Q: What does transition-state theory on ωB97M-V//r2SCAN+rVV10 give for the reaction C7H18NO3Si* + H* → C7H19NO3Si at a full inhibitor layer of (3-aminopropyl)triethoxysilane (bound by APTES + H* → SiC7H18NO2* + C2H6O; 0.9 per nm²) on amorphous Al2O3 with 7.2 OH per 100 Å² of surface (1.11 nm² cell) (remark: r2SCAN+rVV10 missed its lab check on layers' densities and losses; one patch of a glass that a learned potential made; the slab has a lower form)?
A: The Arrhenius activation energy for the forward reaction (250 °C) is 0.79 eV, the log10 of the first-order rate constant of the forward reaction in s⁻¹ at 250 °C is 5.5, the log10 of the rate constant of the reverse reaction in s⁻¹ at 250 °C is 10.9, the k_B T² d ln k_des/dT for the gaseous product at 250 °C is 1.94 eV and the base-10 logarithm of the product desorption rate constant in s⁻¹ at 250 °C is 1.0.

Q: What does transition-state theory on rev-vdW-DF2//r2SCAN+rVV10 (no better than guessing on published processes) give for the initial uptake of MoO2Cl2 with no inhibitor on bare Mo(110) versus hydroxylated hexagonal La2O3(0001), with 10.0 OH per nm² (precursor at 10 Pa) (remark: this method missed its lab check on sticking probabilities; first steps on ideal surfaces, not a film's selectivity; the limits are for a further step that takes 1 s or no time; the slab has a lower form; this approach missed its lab check on selectivity; uptake on La2O3 may be too high; uptake on Mo(110) may be too high)?
A: The lower limit of log_10[R_uptake(Mo(110))/R_uptake(La2O3)] at 550 °C is 0.0 and the upper limit of the common logarithm of the uptake rate on Mo(110) divided by that on La2O3, 550 °C is 2.6.

Q: What does transition-state theory on rev-vdW-DF2//r2SCAN+rVV10 give for the reaction Si-H* + Hf(MeCp)2Me(OMe) → Si-Me* + HfH(MeCp)2(OMe) (Hf(MeCp)2Me(OMe) = methoxo(methyl)bis(methylcyclopentadienyl)hafnium) on Si(110), with one H on each top Si atom (1.25 nm² cell, gas at 10 Pa) (remark: this method missed its lab check on sticking probabilities; with estimated vibrations)?
A: The log10(r_net / s⁻¹) per site at 150 °C, competing reactions neglected is -20.4, the log10(r_net / s⁻¹) per site at 250 °C, competing reactions neglected is -17.0, the log10(r_net / s⁻¹) per site at 350 °C, competing reactions neglected is -14.7 and the log10(r_net / s⁻¹) per site at 450 °C, competing reactions neglected is -12.9.

Task: estimate the transition-state theory on optB88-vdW//r2SCAN+rVV10 result for the reaction O-H* + HfCl4 → O-HfCl3* + HCl at a full inhibitor layer of phenol (bound by phenol + OH* → C6H5O* + H2O; 4.1 per nm²), less one molecule per cell, on amorphous SiO2 with 4.1 OH per 100 Å² of surface (1.45 nm² cell, gas at 10 Pa) (remark: not checked against measurements; one patch of a glass that a learned potential made; the slab has a lower form; with estimated vibrations).
Answer: log10(r_net / s⁻¹) per site at 150 °C, competing reactions neglected -8.1, log10(r_net / s⁻¹) per site at 250 °C, competing reactions neglected -6.8 and log10(r_net / s⁻¹) per site at 350 °C, competing reactions neglected -5.9

Q: What does transition-state theory on rev-vdW-DF2//r2SCAN+rVV10 give for the reaction [C4H6O2]H* + RuO4 → [C4H6O2]ORuO2(OH)* at a full inhibitor layer of butanoic acid (bound by nPrCOOH → C4H7O2* + ½ H2; 5.6 per nm²) on clean (100)-oriented TiN surface (1.78 nm² cell, gas at 10 Pa) (remark: not checked against measurements; an unconfirmed saddle; each molecule is taken to wait as the bound ion; its electronic state is in doubt; the adsorbed precursor is ionized, so this holds only at about one per cell; with estimated vibrations)?
A: The Arrhenius E_a of the reaction from the adsorbed state at 250 °C is 1.44 eV, the log10 of the forward rate constant from the adsorbed state (s⁻¹) at 250 °C is -3.1 and the log10 of forward reaction events per site per second at 250 °C, disregarding the reverse reaction is -5.8.

Task: estimate the r2SCAN+rVV10 result for the reaction O-H* + Ru(EtCp)2 → O-Ru(EtCp)* + EtCpH (Ru(EtCp)2 = bis(ethylcyclopentadienyl)ruthenium) at a full inhibitor layer of bis(dimethylamino)dimethylsilane (bound by SiMe2(NMe2)2 + H* → SiC4H12N* + C2H7N; 2.0 per nm²) on a-MoO3 with 4.1 OH/nm² (Mo native oxide model) (1.46 nm² cell) (remark: not checked against measurements; a spectator ligand has slipped on or left its metal; one patch of a glass that a learned potential made).
Answer: energy of the adsorbed products relative to the separated reactants 1.59 eV

Q: What does RPBE//r2SCAN+rVV10 give for the reaction C4H9S* + H2 → BuSH + H* at a full inhibitor layer of butanethiol (bound by BuSH → C4H9S* + ½ H2; 5.4 per nm²) on bare Pt(111) surface (1.67 nm² cell) (remark: r2SCAN+rVV10 missed its lab check on layers' densities and losses; the reference surface relaxed to a lower form)?
A: The energy of the adsorbed products relative to the separated reactants is 0.94 eV, the overall reaction energy, separated reactants to separated products is -0.76 eV and the energy required to desorb the gaseous product is -1.70 eV.

Q: What does optB88-vdW//r2SCAN+rVV10 give for tetrakis(dimethylamido)hafnium adsorbed on a full inhibitor layer of benzoic acid (bound by PhCOOH + OH* → C7H5O2* + H2O; 5.0 per nm²), less one molecule per cell, on amorphous HfO2 with 6.7 OH per 100 Å² of surface (1.19 nm² cell) (remark: not checked against measurements; one patch of a glass that a learned potential made)?
A: The molecular adsorption energy (negative if bound) is -0.99 eV.

Task: estimate the transition-state theory on r2SCAN+rVV10 result for the reaction Ru(EtCp)2 → Ru(EtCp)* + EtCp* (Ru(EtCp)2 = bis(ethylcyclopentadienyl)ruthenium) at a full inhibitor layer of 1,2,4-triazole (bound by triazole → C2H2N3* + ½ H2; 5.4 per nm²) on bare Cu(111) surface (1.48 nm² cell, gas at 10 Pa) (remark: not checked against measurements; a lower path may exist; from a constrained structure, not a true saddle; the inhibitors move aside, over an unknown barrier; with estimated vibrations).
Answer: log10 of the pre-exponential factor for the reaction from the adsorbed state in s⁻¹ at 250 °C 13.9 and log10 of the forward rate constant from the adsorbed state (s⁻¹) at 250 °C -39.4

Q: What does r2SCAN+rVV10 give for the reaction O-H* + MoF6 → O-MoF5* + HF (with that O pulled off the surface in the product's settled form) on hydroxyl-covered hexagonal La2O3(0001) (OH coverage 10.0 nm⁻²) (1.20 nm² cell) (remark: an unconfirmed saddle; the slab has a lower form; the surface has many forms, and lower ones may exist)?
A: The q_Bader of the reacting O atom at the transition state is -1.14 e, the q_Bader of the reacting H atom at the transition state is 0.62 e, the q_Bader of the reacting Mo atom at the transition state is 3.11 e and the q_Bader of the reacting F atom at the transition state is -0.79 e.

Q: What does rev-vdW-DF2//r2SCAN+rVV10 give for the reaction Ru(dmpd)* + H2 → RuH(dmpd)* + H* (with that H on an atom that held the fragment) on amorphous Si3N4 with 4.3 NH2 and 4.3 NH per nm², carrying the product of N-H* + Ru(dmpd)2 → N-Ru(dmpd)* + Hdmpd (1.16 nm² cell) (remark: not checked against measurements; its edge-sharing tetrahedra may be unusually reactive; one patch of a glass that a learned potential made; the precursor's own reaction is doubtful; the slab has a lower form)?
A: The activation barrier from the adsorbed state is 0.53 eV, the ΔE_TS (vs. separated reactants) is 0.43 eV and the energy of the adsorbed products relative to the separated reactants is -0.23 eV.

Q: What does rev-vdW-DF2//r2SCAN+rVV10 give for the reaction MoO2Br2 → MoO2Br* + Br* at a full inhibitor layer of bis(dimethylamino)dimethylsilane (bound by SiMe2(NMe2)2 → SiC4H12N* + C2H6N*; 1.3 per nm²) on bare W(110) surface (1.48 nm² cell) (remark: not checked against measurements; other bonds change too; the inhibitors move aside, over an unknown barrier)?
A: The energy of the adsorbed products relative to the separated reactants is -3.90 eV.

Task: estimate the transition-state theory on optB88-vdW//r2SCAN+rVV10 result for the reaction MoOF3* + H2 → MoHF3(OH)* on disordered RuO2 layer on Ru(0001), with 3.8 OH per nm² (a model of ruthenium's native oxide), carrying the product of O-H* + MoOF4 → O-MoOF3* + HF (1.57 nm² cell, gas at 10 Pa) (remark: not checked against measurements; its electronic state is in doubt; one patch of a glass that a learned potential made; with estimated vibrations).
Answer: log10 of the forward rate constant from the adsorbed state (s⁻¹) at 250 °C -8.7

Q: What does transition-state theory on rev-vdW-DF2//r2SCAN+rVV10 give for the reaction C3H10NSi* → CH3* + C2H7NSi* at a full inhibitor layer of hexamethyldisilazane (bound by SiMe3(NHSiMe3) → SiC3H10N* + SiC3H9*; 1.3 per nm²) on bare Mo(110) surface (1.54 nm² cell) (remark: r2SCAN+rVV10 missed its lab check on layers' densities and losses; the products may lie far above their lowest places; with estimated vibrations)?
A: The log10 of the rate constant of the reverse reaction in s⁻¹ at 250 °C is 0.1.

Q: What does transition-state theory on optB88-vdW//r2SCAN+rVV10 give for the reaction C4H9S* → C4H9* + S* at a full inhibitor layer of butanethiol (bound by BuSH → C4H9S* + ½ H2; 5.7 per nm²) on bare Ir(111) (1.59 nm² cell) (remark: r2SCAN+rVV10 missed its lab check on layers' densities and losses; the loss may only thin the layer; the product can fall back, so it assumes a further step that takes 1 s; the products may lie far above their lowest places; with estimated vibrations)?
A: The log10(r_net / s⁻¹) per site at 150 °C, competing reactions neglected is -0.7, the log10(r_net / s⁻¹) per site at 250 °C, competing reactions neglected is -0.6, the log10(r_net / s⁻¹) per site at 350 °C, competing reactions neglected is -0.6 and the log10(r_net / s⁻¹) per site at 450 °C, competing reactions neglected is -0.6.

Task: estimate the transition-state theory on optB88-vdW//r2SCAN+rVV10 result for the reaction [C6H5N]H* + MoO2Cl2 → [C6H5N]MoO2Cl* + HCl at a full inhibitor layer of aniline (bound by aniline → C6H6N* + ½ H2; 3.9 per nm²) on bare cubic TaN(100), distorted (1.54 nm² cell, gas at 10 Pa) (remark: not checked against measurements; from a constrained structure, not a true saddle; its electronic state is in doubt; the adsorbed precursor is ionized, so this holds only at about one per cell; the ideal slab's distortion is peculiar to this cell; with estimated vibrations).
Answer: log10 of the forward rate constant from the adsorbed state (s⁻¹) at 400 °C -10.6

Q: What does transition-state theory on r2SCAN+rVV10 give for tetrakis(dimethylamido)hafnium adsorbed on a full inhibitor layer of 1,2-ethanedithiol (bound by ethanedithiol → C2H5S2* + ½ H2; 3.2 per nm²), less one molecule per cell, on bare Ru(0001) surface (1.57 nm² cell, gas at 10 Pa) (remark: not checked against measurements; with estimated vibrations)?
A: The log10 of the fractional coverage of physisorbed or chemisorbed intact molecules in equilibrium with the gas at 250 °C, not counting reactions is -5.2.

Task: estimate the transition-state theory on HSE06-D3(BJ)//r2SCAN+rVV10 result for bis(ethylcyclopentadienyl)ruthenium adsorbed on H-terminated Si0.5Ge0.5(100)-(2×1) (one H per dimer atom) (1.22 nm² cell) (remark: not checked against measurements; one random arrangement of the alloy).
Answer: E_a(molecular desorption, 250 °C) in the Arrhenius rate law 0.71 eV, decadic logarithm of the molecular desorption rate constant in s⁻¹ at 150 °C 8.7, decadic logarithm of the molecular desorption rate constant in s⁻¹ at 250 °C 10.4, decadic logarithm of the molecular desorption rate constant in s⁻¹ at 350 °C 11.4 and decadic logarithm of the molecular desorption rate constant in s⁻¹ at 450 °C 12.2

Task: estimate the rev-vdW-DF2//r2SCAN+rVV10 result for the reaction O-H* + MoO2(acac)2 → O-MoO2(acac)* + Hacac (MoO2(acac)2 = bis(acetylacetonato)dioxomolybdenum) on OH-covered Cu2O(100) (5.6 bridging OH per nm²), a model for native Cu oxide (1.43 nm² cell) (remark: not checked against measurements).
Answer: overall reaction energy, separated reactants to separated products -0.61 eV

Q: What does ωB97M-V//r2SCAN+rVV10 give for the reaction Ru(dmbd)(CO)2* + H2 → Ru(dmbd)(CO)(H2)* + CO on hydroxylated monoclinic ZrO2(-111), with 4.5 bridging OH per nm², carrying the product of Ru(dmbd)(CO)3 → Ru(dmbd)(CO)2* + CO (1.33 nm² cell) (remark: not checked against measurements)?
A: The activation barrier from the adsorbed state is 1.80 eV, the ΔE_TS (vs. separated reactants) is 1.59 eV, the energy of the adsorbed products relative to the separated reactants is 0.96 eV, the overall reaction energy, separated reactants to separated products is 0.99 eV and the energy required to desorb the gaseous product is 0.03 eV.

Task: estimate the transition-state theory on rev-vdW-DF2//r2SCAN+rVV10 result for the reaction O-H* + HfCl4 → O-HfCl3* + HCl at a full inhibitor layer of butylphosphonic acid (bound by BuPO3H2 + OH* → PC4H10O3* + H2O; 1.4 per nm²), less one molecule per cell, on model native oxide of W: a-WO3, 4.1 OH nm⁻² (1.46 nm² cell, gas at 10 Pa) (remark: not checked against measurements; one patch of a glass that a learned potential made; with estimated vibrations).
Answer: log10(r_net / s⁻¹) per site at 150 °C, competing reactions neglected 4.0, log10(r_net / s⁻¹) per site at 250 °C, competing reactions neglected 3.5 and log10(r_net / s⁻¹) per site at 350 °C, competing reactions neglected 3.0

Q: What does r2SCAN+rVV10 give for the reaction [C6H5N]H* + MoO2Cl2 → [C6H5N]MoOCl2(OH)* at a full inhibitor layer of aniline (bound by aniline → C6H6N* + H*; 3.6 per nm²) on bare Si-Co-Si-terminated CoSi2(111) surface (1.10 nm² cell) (remark: not checked against measurements)?
A: The energy of the adsorbed products relative to the separated reactants is -0.80 eV.

Q: What does transition-state theory on HSE06-D3(BJ)//r2SCAN+rVV10 (no better than guessing on published processes) give for the initial uptake of bis(2,4-dimethylpentadienyl)ruthenium with no inhibitor on amorphous Si3N4 with 4.3 NH2 and 4.3 NH per nm² versus amorphous SiO2 with 4.1 OH per nm² (precursor at 10 Pa) (remark: r2SCAN+rVV10 missed its lab check on sticking probabilities; first steps on ideal surfaces, not a film's selectivity; one patch of a glass that a learned potential made; the slab has a lower form; this approach missed its lab check on selectivity; uptake on Si3N4 may be too high; uptake on SiO2 is rough)?
A: The log10(R_Si3N4/R_SiO2) for uptake at 250 °C is -0.3.

Task: estimate the r2SCAN+rVV10 result for the reaction Ru(dmbd)(CO)3 → C9H9O3Ru* + H* (by C-H scission; Ru(dmbd)(CO)3 = tricarbonyl(2,3-dimethylbutadiene)ruthenium) on bare W-terminated (0001) surface of WC (0.88 nm² cell) (remark: not checked against measurements).
Answer: reaction energy to the adsorbed products relative to the separated reactants (annealed surface) -6.45 eV